C1 Ge8 S48 Si15 (112) surface (space group P1) by DFT (r2SCAN) -> surface energy γ 0.42 J/m²
Ho2 S2 Te1 (space group Immm) by DFT (r2SCAN) -> ρ$_{calc}$ 5.85 g/cm³, energy above the lowest-energy combination of other phases -4 meV/atom
Sr-Rh-Cu compound Sr$_{2}$RhCu (space group R3m) by DFT (r2SCAN) -> G 12 GPa, Young's modulus 30 GPa
Hf-Nb compound HfNb$_{3}$ (space group Immm) by DFT (r2SCAN) -> G 41 GPa, Young's modulus 113 GPa
Ga2 Ge1 Se1 (space group I$\bar{4}$2d) by the study of doping limits (r2SCAN+rVV10, against HSE06's band edges) -> E$_{C}$ − E$_{F}$ at the n-type doping limit 0.22 eV, p-type doping limit relative to the valence band maximum 0.13 eV, larger of the n-type and p-type doping limits 0.22 eV
SrLa3Pt8 (space group R3m) by DFT (r2SCAN) -> V/N 19.9 Å3/atom
silver mercury tin sulfide Ag$_{2}$HgSnS$_{4}$ (space group I$\bar{4}$2m) by hybrid DFT (HSE06) -> heat of formation -0.32 eV per atom
strontium iridium tantalum oxide Sr$_{2}$IrTaO$_{6}$ (space group C2/m), (11$\bar{2}$) surface plane by DFT (r2SCAN) -> surface energy γ 1.66 J/m²
InCl3 (space group Cmcm) by DFT (r2SCAN) -> compression modulus 27 GPa
Fe-Sn compound Fe$_{13}$Sn$_{3}$ (space group Pm$\bar{3}$m) by DFT (r2SCAN) -> ρ$_{calc}$ 8.41 g/cm³, energy above the lowest-energy combination of other phases 66 meV/atom, atomisation energy per atom 4.34 eV per atom, total DOS at the Fermi energy 0.49 per eV per atom
In3 Ir1 Ni5 Pb1 Sn2 (space group Pmm2) by DFT (r2SCAN) (remark: with spin-orbit coupling) -> energy above the lowest-energy combination of other phases 56 meV/atom
C27 Cu1 Si26 (100) surface (space group F$\bar{4}$3m) by DFT (r2SCAN) -> surface energy γ 3.60 J/m²
barium iron oxide Ba$_{2}$Fe$_{6}$O$_{11}$ (space group Pnnm), $\mathrm{Mg_{i}}$ center by r2SCAN+U -> change in total magnetization of the cell upon insertion of one Mg atom 0.00 μB
AgCuSe4 (space group P212121) by hybrid DFT (HSE06) -> calculated energy gap 0.61 eV
scandium indium sulfide ScInS$_{3}$ (space group C2/m) by DFT (r2SCAN) -> heat of formation -1.42 eV per atom
Ge1 Sc2 Se1 (space group I4$_{1}$/amd), neutral $\mathrm{V_{Se}}$ center, in the selenium-rich limit by r2SCAN+rVV10 -> formation energy 4.57 eV
titanium selenide Ti$_{3}$Se$_{4}$ (space group P6$_{3}$/m) by DFT (r2SCAN) -> V/N 21.8 Å3/atom
manganese iron gallium oxide MnFeGaO$_{4}$ (space group Imma) by r2SCAN+U -> heat of formation -1.99 eV per atom
NbTe2 (space group P63/mmc) by r2SCAN+D4 -> heat of formation -0.55 eV per atom
Hf-Co-Zn compound HfCoZn (space group Imma) by DFT (r2SCAN) -> largest atomic magnetic moment 1.54 μB, μ_0M_s 0.22 T, absolute spin polarisation at the Fermi level 0.00 %, energetic preference for ferromagnetism over the lowest-lying alternative ordering 48 meV per magnetic atom
Pd2SnTe (space group P-6m2) by r2SCAN+rVV10 -> net magnetic moment μ 0.00 μB per atom
magnesium molybdenum oxide Mg$_{4}$Mo$_{2}$O$_{9}$ (space group P$\bar{3}$c1) by the study of doping limits (r2SCAN+rVV10, against HSE06's band edges) -> p-type doping limit relative to the valence band maximum 0.32 eV, E$_{C}$ − E$_{F}$ at the n-type doping limit 0.38 eV
Hf-Ni-Cu compound Hf$_{2}$Ni$_{3}$Cu$_{4}$ (space group C2/m), (20$\bar{1}$) surface plane, nonmagnetic calculation by DFT (r2SCAN) -> surface energy γ 2.15 J/m²
titanium gallium germanide Ti$_{2}$GaGe$_{3}$ (space group Amm2) by DFT (r2SCAN) -> net magnetic moment μ 0.00 μB per atom